{"compound": "Sc₂Mn₂Ga₂C", "space_group": "C2/m", "system": "(100)-oriented surface, film thickness 13.0 Å", "method": "hybrid DFT (HSE06)", "magnetic moment [μ_B/atom]": 1.12}
{"compound": "Ga5P2As2Sb", "space_group": "C2", "system": "(100) surface, 17.9 Å film", "method": "DFT-LDA", "theoretical smallest direct gap [eV]": 1.043}
{"compound": "Au₄Si", "space_group": "I4̄2m", "system": "(110)-oriented surface, film thickness 15.9 Å", "method": "hybrid DFT (HSE06)", "N(E) within ~0.2 eV of EF [states/eV per atom]": 0.102}
{"compound": "VCr₃", "space_group": "Cmcm", "system": "Vac_Cr (q = 0) (next to 4 Cr and 4 V), 32 atoms per supercell", "method": "DFT (PBEsol)", "N(E) within ~0.4 eV of EF [states/eV per atom]": 0.744}
{"compound": "Mg25Mn2Se27", "space_group": "Imm2", "system": "close pair", "method": "HISS", "remark": "doubtful: it includes the strain energy of another functional's geometry", "pair interaction energy E_int (negative values indicate attraction) [eV]": 0.006}
{"compound": "ZrRh₃Zn₂", "space_group": "P3̄m1", "system": "(101̄0)-oriented surface, film thickness 3.8 Å", "method": "hybrid DFT (HSE06)", "remark": "doubtful: it includes the strain energy of another functional's geometry", "surface energy [J m⁻²]": 2.07}
{"compound": "strontium telluride", "space_group": "P6₃/mmc", "system": "(112̄0)-oriented surface, film thickness 11.5 Å", "method": "sX-LDA", "ionisation energy [eV]": 4.98}
{"compound": "Ti₄NbC₃N₂", "space_group": "R3̄m", "system": "V_Nb (q = 0), 40 atoms per supercell", "method": "DFT (r2SCAN)", "average outward displacement of the defect's nearest neighbors [Å]": 0.038, "largest host-atom relaxation distance [Å]": 0.069}
{"compound": "Pt₂In₃", "space_group": "P3̄m1", "system": "(101̄0)-oriented surface, film thickness 3.9 Å", "method": "DFT-LDA", "E_vac − EF [eV]": 4.37}
{"compound": "CuNbO₃", "space_group": "P1̄", "system": "(010)-oriented surface, film thickness 18.0 Å", "method": "r2SCAN+D3(BJ)-ATM", "ionisation energy [eV]": 5.36}
{"compound": "ordered Mg₀.₇₅Cd₀.₂₅Te", "space_group": "P4̄m2", "system": "Se_Te (next to 2 Cd and 2 Mg), site fraction 1/16", "method": "PET-OMat-S (machine-learned potential)", "energy of substitution [eV]": -0.46}
{"compound": "MgZnHf2N4", "space_group": "C2", "method": "hybrid DFT (HSE06)", "theoretical band-gap energy [eV]": 3.48}
{"compound": "ytterbium dodecaboride", "space_group": "Fm3̄m", "system": "(001)-oriented surface, film thickness 7.5 Å", "method": "r2SCAN+SOC", "remark": "doubtful: it includes the strain energy of another functional's geometry", "surface energy [J m⁻²]": 3.90}
{"compound": "Mn₃Co₃Si₂", "space_group": "R3m", "system": "(112̄0)-oriented surface, film thickness 7.9 Å", "method": "DFT (r2SCAN)", "magnetic moment [μ_B/atom]": 1.75}
{"compound": "RuCu2Al6", "space_group": "P-3m1", "system": "(0001) surface, 10.2 Å film", "method": "DFT (r2SCAN)", "N(E) within ~0.2 eV of EF [states/eV per atom]": 0.430}
{"compound": "CsRbPdS₂", "space_group": "Imm2", "method": "HSE03", "theoretical band-gap energy [eV]": 2.01}
{"compound": "SrPuO₄", "space_group": "R3̄m", "method": "DFT (PBEsol)", "volume [Å^3/atom]": 13.2}
{"compound": "Al2O3", "space_group": "P21/c", "system": "(001) surface, 5.0 Å film", "method": "hybrid DFT (HSE06)", "theoretical smallest direct gap [eV]": 5.625, "experiment": "bulk Al2O3 (hR10, R-3c): band gap = 8.7 eV (ceramic, >99% purity)"}
{"compound": "Pt₅Au", "space_group": "P4/mmm", "system": "Al_Pt (site 3 of 3), site fraction 1/20", "method": "DFT (r2SCAN)", "energy of substitution [eV]": -2.95}
{"compound": "Cu₂CdSnSTe₃", "space_group": "Cm", "method": "DFT (PBEsol)", "N(E) within ~0.4 eV of EF [states/eV per atom]": 0.136}
{"compound": "InGa₃P₂As₂", "space_group": "Cm", "system": "(010)-oriented surface, film thickness 8.0 Å", "method": "DFT (PBEsol)", "surface energy [J m⁻²]": 0.70}
{"compound": "LaYAuSi3", "space_group": "Fmmm", "system": "neutral Si interstitial, 24-atom cell", "method": "hybrid DFT (HSE06)", "N(E) within ~0.4 eV of EF [states/eV per atom]": 0.242}
{"compound": "Y₃Ag₂Al", "space_group": "P4/mmm", "method": "PET-OMAD-S (machine-learned potential)", "frequency of the lowest Γ-point optical mode (negative values denote imaginary frequencies) [cm-1]": 70.79}
{"compound": "SnZnSSe", "space_group": "R3m", "system": "sheet, 2 layers", "method": "rev-vdW-DF2", "remark": "doubtful", "ionisation energy [eV]": 5.44}
{"compound": "Sc₃Rh₂Ag", "space_group": "P4/mmm", "system": "(110)-oriented surface, film thickness 4.5 Å", "method": "DFT (r2SCAN)", "remark": "doubtful", "N(E) within ~0.2 eV of EF [states/eV per atom]": 0.731}
{"compound": "calcium iridate", "space_group": "R3̄", "method": "PBEsol+SOC", "N(E) within ~0.2 eV of EF [states/eV per atom]": 0.737, "largest atomic spin magnetic moment [μB]": 0.272, "maximum on-site orbital magnetic moment (absolute value) [μB]": 0.127}
{"compound": "TiV₃C₂AsP", "space_group": "Cm", "method": "DFT (PBEsol)", "formation energy referenced to the P3m1 phases of TiV₃C₂P₂ and TiV₃C₂As₂ [meV per atom]": 6.815}
{"compound": "W2S3Se", "space_group": "Imm2", "method": "HSE06+D3(BJ)", "theoretical maximum bandgap in the neighbourhood of the Fermi energy [eV]": 1.398, "theoretical E_gap (HOMO-LUMO) [eV]": 1.398}
{"compound": "Pd₅Cu₂Sb", "space_group": "C2/m", "system": "V_Sb (q = 0), vs. pure elements, 32 atoms/cell", "method": "r2SCAN+SOC", "remark": "doubtful: it includes the strain energy of another functional's geometry", "defect formation energy [eV]": 2.72}
{"compound": "Zr5Pb3As", "space_group": "P63/mcm", "system": "Zn substituting for As, 1 in 4", "method": "PET-MAD-S 1.6 (machine-learned potential)", "energy of substitution [eV]": 1.35}
{"compound": "CuBiO₃", "space_group": "Pnma", "method": "DFT (PBEsol)", "volume [Å^3/atom]": 12.2}
{"compound": "hexagonal zinc selenide", "system": "Fe_Zn, 25% Fe-doped", "method": "MGGAC", "cell spin magnetic moment [μB]": 3.978, "largest atomic spin magnetic moment [μB]": 3.581}